| formula | system | theory | remark | result |
|---|---|---|---|---|
| one chlorine atom introduced into the amorphous Ti42Si8N50 structure | in one cell, at the highest saddle of the easiest endless path, with nearby atoms Si 2.16, Ti 2.23, Si 2.37, Ti 2.43, Ti 2.54 Å away | r2SCAN meta-GGA | a learned potential made the glass; no mode is imaginary here, as the unstable one also moves the host | Cl vibrational frequency (frozen host, lowest of three modes) 227 1/cm; median of the three chlorine vibration frequencies in the frozen-host approximation 294 1/cm; ω_max of the three Cl vibrational modes in the frozen-host approximation 382 1/cm |
| one chlorine atom introduced into the amorphous Ta2N structure | in one cell, at the most stable site, with nearby atoms Ta 2.44, Ta 2.46, Ta 2.50, Ta 2.72 Å away | r2SCAN meta-GGA | a learned potential made the glass | Cl vibrational frequency (frozen host, lowest of three modes) 244 1/cm; median of the three chlorine vibration frequencies in the frozen-host approximation 279 1/cm; ω_max of the three Cl vibrational modes in the frozen-host approximation 315 1/cm |
| one chlorine atom introduced into the amorphous WN structure | in one cell, at the most stable site, with nearby atoms W 2.44, W 2.47, W 2.48, N 2.63, N 2.70, N 2.79, W 3.00 Å away | r2SCAN meta-GGA | a most stable site has a host atom moved to another place, and a lower one may have been missed; a learned potential made the glass | Cl vibrational frequency (frozen host, lowest of three modes) 257 1/cm; median of the three chlorine vibration frequencies in the frozen-host approximation 289 1/cm; ω_max of the three Cl vibrational modes in the frozen-host approximation 323 1/cm |
| an extra Cl atom in amorphous Ti35Si22N43 | in one cell, at the most stable site, with nearby atoms Ti 2.47, Ti 2.51, N 2.54, Ti 2.57, Ti 2.65, N 2.78, Ti 3.04 Å away | r2SCAN meta-GGA | a most stable site has a host atom moved to another place, and a lower one may have been missed; a learned potential made the glass | Cl vibrational frequency (frozen host, lowest of three modes) 213 1/cm; median of the three chlorine vibration frequencies in the frozen-host approximation 239 1/cm; ω_max of the three Cl vibrational modes in the frozen-host approximation 318 1/cm |
| Al/Ni-terminated NiAl(110) with Cl in a subsurface interstitial position | 1.4 Cl atoms/nm², most stable site 2.15 to 4.3 Å deep | rev-vdW-DF2 | - | Cl vibrational frequency (lowest of three modes, frozen lattice) 198 1/cm; frequency ν of the second stiffest of the three localized Cl modes with the host held fixed 322 1/cm; Cl vib. freq. (fixed host, max. of 3 modes) 384 1/cm |